Computed values

| Compound | Case | Method | Remark | Quadrupole coupling C_Q of ⁷¹Ga [MHz] | Field-gradient asymmetry η |
|---|---|---|---|---|---|
| amorphous InGaZnO4 of low density (4.75 g/cm³) | Ga atom (bonded to 4 O; 2.46 Å from the defect) at an O vacancy (charge 0; the missing O was bonded to 1 In and 2 Ga; nearest metals In at 1.6 Å, Ga at 1.6 Å, Ga at 2.5 Å, Ga at 3.3 Å and Ga at 3.6 Å) | r²SCAN | such values missed their lab check; a learned potential made the glass; includes a lasting rearrangement of the glass | 29.3 | 0.63 |